Simulation summary

Within transition-state theory with Eckart tunneling on r²SCAN-D4//ωB97X-D3(BJ), the gas-phase ligand metathesis Hf(N(CH3)2)4 + SiCl4 ⟶ Hf(N(CH3)2)3Cl + SiCl3N(CH3)2 (remark: not checked against measurements; a far lower saddle may exist; overstated, as the saddle lies below the reactants) is found to have a common logarithm of the high-pressure limiting rate coefficient in cm³ molecule⁻¹ s⁻¹ at 100 °C of -12.6, a common logarithm of the high-pressure limiting rate coefficient in cm³ molecule⁻¹ s⁻¹ at 200 °C of -13.5, a common logarithm of the high-pressure limiting rate coefficient in cm³ molecule⁻¹ s⁻¹ at 300 °C of -14.1 and a common logarithm of the high-pressure limiting rate coefficient in cm³ molecule⁻¹ s⁻¹ at 400 °C of -14.4.
Within r2SCAN meta-GGA, S at the O position complexed with N at the O position in monoclinic hafnium dioxide (charge +1, at a 3-fold site of O, C1 symmetry, local vibrational mode: the only one) (remark: its lab check passed, but had no case like this; may lie within the host's longitudinal optical band) is found to have an isotopic shift of the harmonic frequency on replacing the defect's ³²S with ³⁴S of -2.4 cm⁻¹.
Within HSE06 on r²SCAN geometries, an O atom (bonded to 1 In and 3 Zn; 2.98 Å from the defect) at interstitial H (charge -1; as H on metal; nearest metals Zn at 1.6 Å, Zn at 1.8 Å, Zn at 2.5 Å, In at 2.9 Å and Zn at 3.3 Å) in amorphous In-Zn oxide (In:Zn = 1:2) (remark: such values missed their lab check; a learned potential made the glass; usually not the lowest form at this charge; the sign means little, as η is near 1) is found to have an oxygen-17 quadrupolar coupling C_Q of -0.76 MHz.
The reaction N-H* + CoCp(CO)2 → N-Co(CO)2* + CpH (first ligand exchange) on β-Si3N4(0001) with 6.0 NH2 and 6.0 NH per nm² (1.50 nm² cell) was studied in RPBE//r²SCAN+rVV10 (remark: not checked against measurements), where its adsorption energy before reaction, E(adsorbed) − E(separated) equals 0.24 eV, its overall reaction energy, from separated reactants to separated products equals 1.62 eV, its E(separated products, best site found) − E(separated reactants) equals 1.86 eV, its ΔE_rxn from the separated reactants to the adsorbed products, prior to desorption equals 2.26 eV and its desorption energy of the gas-phase product equals -0.64 eV.
The reaction Si-O + NH3 → Si-NH2 + H-O of one molecule with one Si-O bond in a-SiOₓ (x = 1.5, Si44O66 model) (at one 1.64 Å bond picked for a low transition state, with the attacked Si bonded to 3 O and 1 Si, and the leaving O to 2 Si at an angle of 141° to the bond, with the molecule beside it, before it reacts) was studied in r²SCAN+rVV10 (remark: the glass is a bond-switching model), where its Si(attacked)–O(leaving) distance equals 1.71 Å, its Si–N distance (attacked atom to the molecule's N) equals 1.96 Å, its separation of the migrating hydrogen from the molecule-derived nitrogen equals 1.02 Å and its r(leaving O···transferred H) equals 2.37 Å.
Within HISS, C on Si's site with added F near the interface of nitrided SiO2 on the polar faces of 4H-SiC (5.8 Å into the 4H-SiC from interface 1, the Si face, (0001), of 4H-SiC against nitrided SiO2) (remark: one site in one model; not checked against measurements) is found to have a passivation energy (negative if exothermic) relative to molecular F2, for E_F at the 4H-SiC mid-gap of 0.80 eV and a reaction energy of passivation by HF with 1/2 H2 released (negative if exothermic), E_F at mid-gap of 4H-SiC of 3.84 eV.
Within r²SCAN with semicore states, an In atom (bonded to 6 O at 2.10 to 2.25 Å) in amorphous In-Ga-Zn oxide (In:Ga:Zn = 3:2:1) (defect-free, quenched sample 4) (remark: such values missed their lab check, which had only other elements; a learned potential made the glass) is found to have a quadrupole coupling constant C_Q of ¹¹⁵In of -186 MHz.
the gas-phase ligand-exchange reaction TaHBr4 + AlH3 → TaH2Br3 + AlH2Br was studied in PW6B95-D3(BJ)//ωB97X-D3(BJ) (remark: not checked against measurements), where its molar reaction enthalpy Δ_rH at T = 298 K equals -15.8 kJ mol⁻¹.
the aqueous cleavage of the Ge-H bond of GeH(SiH3)2-H (a cluster model of SiGe) by water (helped by NH3) (3 further explicit waters, etchant at 1 mol/L, direct path with no adduct) was studied in PBE0-D3(BJ)/SMD//B3LYP-D4 (remark: this method missed its lab check; ωB97M-V's barriers for Ge and SiGe are far above those from measured etch rates), where its Gibbs free energy barrier at 25 °C (largest rise from the reactants or any preceding minimum) equals 135.3 kJ mol⁻¹ and its log10 k (Eyring, per bond, k in s⁻¹, 25 °C, 1 M etchant) equals -10.9.
Within DD-r²SCAN, Zr at the Al position complexed with Hf at the Al position in wurtzite aluminium nitride (lowest formation energy configuration for each q) (remark: not checked against measurements) is found to have an acceptor level (−1/0) above E_v of 5.53 eV, a rate of change with pressure of E_T − E_V for the (0/-1) level of 7 meV/GPa and a pressure coefficient of the (0/-1) transition level relative to the conduction band, as depth below the CBM of 37 meV/GPa.
Within r²SCAN molecular dynamics, the recoil ejection of Cl from the surface of initially bare Cu(111), then modified (added Cl: 9.1 per nm²) (kick along the outward normal to the Cl atom, which has 3 Cl-Cu bonds to the surface and is outermost, 0.66 nm² cell at 0 K) (remark: this method missed its lab check on differences between elements' cohesive energies; may be off, as the trajectory didn't conserve energy well; from the kinematics of one elastic head-on hit from behind, so not a sputtering threshold) is found to have a minimum He ion energy needed to transfer the threshold recoil energy of 7.90 eV, a minimum Ne ion energy needed to transfer the threshold recoil energy of 3.12 eV, a minimum Ar ion energy needed to transfer the threshold recoil energy of 2.89 eV, a minimum Kr ion energy needed to transfer the threshold recoil energy of 3.45 eV, a minimum Xe ion energy needed to transfer the threshold recoil energy of 4.30 eV and an electron beam energy at the knock-on threshold of 44.6 keV.
One impact of a neutral 50 eV Ar atom on pristine W(110) (normal incidence, impact parameters 1.57 Å and 1.69 Å to two topmost W atoms, T = 0 K) was studied in r²SCAN molecular dynamics (remark: one trajectory, not a mean), where its kinetic energy of the remaining atoms at the end of the simulation (691 fs) equals 7.87 eV, its increase in potential energy at the end of the 691 fs run equals 9.62 eV and its heat carried away to the surrounding material via damping during the entire 691 fs simulation equals 19.39 eV.
the surface reaction IrF6_ads → IrF5_ads + F_ads on Ir(211) with 7.3 × 10¹⁴ cm⁻² of preadsorbed CO (surface cell area 1.09 nm²) was studied in r²SCAN+rVV10//rev-vdW-DF2 (remark: the same calculation in rev-vdW-DF2 missed its lab check on clean surfaces' barriers; the layer has a lower arrangement that the search missed; the barrier may be too high, as the path starts above the reactants' lowest state; the layer rearranges into a higher form than its reference, and a lower one may exist; any barrier to entering the layer is left out), where its transition-state energy referenced to the vapour-phase reactant equals -2.38 eV.
gaseous SnMe3(OSiMe3) (name: trimethyl(trimethylsiloxo)tin) was studied in G0W0@ωB97X-D3(BJ)//ωB97X-D3(BJ), where its binding energy of occupied level 1, counted from the highest, with levels of like energy grouped equals 9.7 eV.
Within r²SCAN+rVV10, polar orthorhombic (Pca21) ZrO2 with Sn on 6.25% of the cation sites (clamped to the polar phase's (001) plane at 0% biaxial strain, in its own lowest orientation, one quasi-random Zr30Sn2O64 cell) is found to have a V per cation of 33.90 Å^3 and a (σ_xx + σ_yy)/2 with z along the plane normal, tensile positive of 0.0 GPa.
The reaction SiH3* → SiH2* + H* (decomposition of an adsorbed fragment; the group's H moves to a surface Ge atom that is three or more bonds from its site, and its Si atom bonds to a surface Ge atom that is two bonds from its site) at the two atoms of one dimer (Ge-SiH3 and Ge-H) on otherwise clean germanium(001)-2×1, strained by −3.0% in-plane (2.41 nm² surface cell) was studied in r²SCAN+rVV10 (remark: a state with two lone dangling bonds may have a lower, spin-polarized form), where its d_H-Ge (new bond, final state) equals 1.54 Å and its d_Si-Ge (new bond, final state) equals 2.44 Å.
Within r²SCAN+rVV10, WF6 on GaN(10-10) capped by one F per surface Ga and one H per surface N (undissociated, 1.01 molecules/nm²) is found to have a d_min(W_ads···H_surf), nonbonded of 3.31 Å and a largest change in d(W–F) from the free to the adsorbed molecule of 0.023 Å.
Within r2SCAN meta-GGA, an O atom (bonded to 2 In, 1 Ga and 1 Zn; to 1 In, 1 Ga and 1 Zn without the defect; 3.53 Å from the defect) at interstitial H (charge -1; as a hydroxyl; nearest metals Zn at 2.4 Å, Ga at 2.6 Å, In at 2.7 Å, In at 2.8 Å and Ga at 3.0 Å) in amorphous 2:3:1 indium-gallium-zinc oxide (remark: not checked against measurements; a learned potential made the glass; it may ionize in a larger cell; metals trap two of the electrons, and in HSE06 such forms are almost never as stable as charge +1; without the cell's charged background, about 0.2 eV higher per unit of positive charge; with the core hole its sign may differ) is found to have an O 1s binding energy shift in the initial-state approximation, relative to the O mean in the pristine film of -0.03 eV and a change in the atom's initial-state O 1s binding energy on introducing the defect of -0.02 eV.
wurtzite AlN with Zn on 4.17% of the cation sites and O on 4.17% of the anion sites (zero stress, one Al46Zn2N46O2 SQS supercell, coherent switching path through the planar layered-hexagonal structure) was studied in DFT (PBEsol) (remark: not checked against measurements), where its switching barrier E_b equals 194.3 meV per formula unit and its energy of the switched state relative to the initial state, with the dopant sites unchanged equals -0.7 meV per formula unit.
The reaction Si-O + HBr → Si-Br + H-O of one molecule with one Si-O bond in F-doped silicon oxide (SiOF) with 7 at.% F (amorphous Si36F8O68 model) (product of attack on a representative 1.62 Å Si–O bond, attacked Si initially coordinated by 4 O, leaving O by 2 Si at 150° to that bond) was studied in r²SCAN+rVV10 (remark: the glass is a bond-switching model), where its Bader charge on the attacked Si atom equals 3.15 e, its QTAIM charge of the leaving O atom equals -1.47 e, its q_Bader(Br of the molecule) equals -0.68 e and its QTAIM charge of the transferred H atom equals 0.66 e.
A C atom (in C9H21O3Ti; bonded to 3 H and C; one of 6 alike) of the adsorbed product of the step Si-H* + Ti(OiPr)4 → Si-Ti(OiPr)3* + iPrOH on Si0.5Ge0.5(100)-(2×1) slab whose dimer atoms each carry one H (0.82 nm⁻² coverage) was studied in HSE06 ΔSCF on r²SCAN+rVV10 geometries (remark: not checked against measurements; one random arrangement of the alloy; the product may have lower forms), where its core-level C 1s binding-energy shift (relative to C bonded to 3 H and C in gaseous Ti(OiPr)4) equals -0.32 eV.
Within r2SCAN meta-GGA, F in an interstitial position complexed with Hf at the In position in bixbyite indium sesquioxide (No. 206) (charge state 0, at the In site coordinated by 6 O at 2.13–2.23 Å) (remark: such values missed their lab check) is found to have an initial-state ΔE_B(O 1s) w.r.t. perfect crystal (one atom at r = 3.2 Å from defect center, higher-valued of 2 site types at this r) of 0.01 eV, an initial-state O 1s ΔBE referenced to the defect-free host (1 atom, distance to defect center 3.4 Å, algebraic minimum over 2 nonequivalent sites at that distance) of -0.44 eV, an initial-state ΔE_B(O 1s) w.r.t. perfect crystal (one atom at r = 3.4 Å from defect center, higher-valued of 2 site types at this r) of -0.07 eV, an initial-state contribution to the O 1s XPS binding-energy shift from the pristine crystal, averaged over 2 atoms 3.6 Å from the defect centre of 0.09 eV and an initial-state O 1s core-level shift ΔE_B with respect to the perfect crystal for the atom at 5.8 Å from the defect centre of -0.14 eV.
the second transition state in the aqueous cleavage of the Si-O bond of SiF3-OSiH3 (a cluster model of SiO2) by HF (1 further explicit water, etchant at 1 mol/L, associative path; at this point: H transfer) was studied in ωB97M-V/SMD//B3LYP-D4, where its Wiberg bond order between the central Si and the leaving O equals 0.61, its charge of the central Si in Knizia's intrinsic atomic orbital scheme equals 2.06 e and its leaving O atom charge (IAO) equals -1.04 e.
Ti diffusion by exchange with a vacancy in IrAl (No. 221) (substituting for Al, as a complex with a vacant Al site) was studied in RPBE on r²SCAN geometries (remark: not checked against measurements), where its solute–vacancy binding enthalpy at 0 K (positive when the pair is bound) equals 0.06 eV.
the reaction Cu(hfac)(vtms)* → Cu(hfac)* + vtms* on Al-terminated θ-CuAl2(001) precovered with 13.7 H per nm² (1.83 nm² cell, hfac: hexafluoroacetylacetonate, vtms: vinyltrimethylsilane, SiC5H12) was studied in harmonic transition-state theory on optB88-vdW//rev-vdW-DF2 (remark: the same calculation in rev-vdW-DF2 missed its lab check on clean surfaces' barriers; the barrier may be far too high, as the path may not begin at the reactant's lowest pose; the saddle has no imaginary mode on a rigid slab; the surface itself rearranges; the layer rearranges into a higher form than its reference, and a lower one may exist; may include a further rebuilding of the surface; may be too fast, as any rise to the separated fragments isn't counted; further bonds break past the saddle), where its log10 of the reactive uptake coefficient at 300 °C, excluding site blocking by the layer equals 0.0.
Within transition-state theory on RPBE with r²SCAN+rVV10's prefactor, a single In adatom at a close-packed step of Ag(100) (remark: the same calculation in r2SCAN+rVV10 missed its lab check on barriers) is found to have a hop-over (roll-over) step-descent rate per path at 25 °C of 2.2e+06 s⁻¹, a hop-over (roll-over) step-descent rate per path at 100 °C of 3.5e+07 s⁻¹, a hop-over (roll-over) step-descent rate per path at 250 °C of 8.3e+08 s⁻¹ and a hop-over (roll-over) step-descent rate per path at 400 °C of 4.8e+09 s⁻¹.
A Zn atom (bonded to 4 O; 2.75 Å from the defect) at an O vacancy with one H 3.5 Å away (charge -1; as H on metal; the missing O was bonded to 1 In and 2 Ga; the metals nearest to the vacant site are In at 1.5 Å, Ga at 1.7 Å, In at 2.6 Å, Ga at 2.9 Å and Ga at 3.2 Å) in amorphous 1:2:1 indium-gallium-zinc oxide was studied in LAK on r²SCAN geometries (remark: such values missed their lab check; a learned potential made the glass; metals trap two of the electrons, and in HSE06 such forms are almost never as stable as charge +1), where its C_Q(⁶⁷Zn) equals 24.9 MHz.
Within r2SCAN meta-GGA, the N-for-O substitution in amorphous Ga-Zn oxide with 5 Ga to every 1 Zn (for E_F at the conduction band minimum and ½N2 and ½O2 reservoirs, at the oxygen site formerly bound to gallium at 1.84, 1.86 and 2.01 Å) (remark: a learned potential made the glass; not checked against measurements, and a related check on crystals missed; a single hole may be bound too weakly; one site in one model; may include the glass's own relaxation) is found to have a formation energy in charge state 0 of 4.50 eV.
A Zn atom (bonded to 4 O; 3.90 Å from the defect) at an O vacancy (charge 0; the missing O was bonded to 2 Ga and 1 Zn; nearest metals Ga at 1.5 Å, Ga at 1.7 Å, Zn at 2.6 Å, Zn at 3.2 Å and Ga at 3.6 Å) in amorphous GaZnO_x (Ga/Zn = 2/1) was studied in r2SCAN meta-GGA (remark: such values missed their lab check; a learned potential made the glass), where its C_Q(⁶⁷Zn) equals -13.1 MHz and its asymmetry parameter of the nuclear quadrupole interaction equals 0.42.
Within r2SCAN meta-GGA, interstitial S in WSi2 (I4/mmm) (most stable site, S next to 6 Si and 2 W) (remark: rough, from a coarse k-mesh) is found to have a trace of the relaxation volume tensor of 23.9 Å^3.
One Ar atom in Sc2O3 (amorphous) (lowest-energy site in one cell, centered 1.22 Å from the nearest atom of the pristine glass, shortest contact Ar–O 2.65 Å) was studied in r²SCAN+rVV10 (remark: not checked against measurements; a learned potential made the glass; bonds of the glass change), where its incorporation energy relative to the isolated gas species (negative if bound) equals 1.94 eV and its zero-point energy correction to the solution energy equals 0.03 eV.
Within r2SCAN meta-GGA, an O atom (bonded to 3 Ga; 3.90 Å from the defect) at interstitial H (charge +1; as a hydroxyl; nearest metals Ga at 2.5 Å, Ga at 2.6 Å, In at 2.7 Å, Ga at 3.2 Å and Ga at 3.4 Å) in amorphous In-Ga oxide (In:Ga = 1:5) (remark: such values missed their lab check; a learned potential made the glass; includes a lasting rearrangement of the glass) is found to have an oxygen-17 quadrupolar coupling C_Q of 3.76 MHz and an asymmetry parameter of the nuclear quadrupole interaction of 0.53.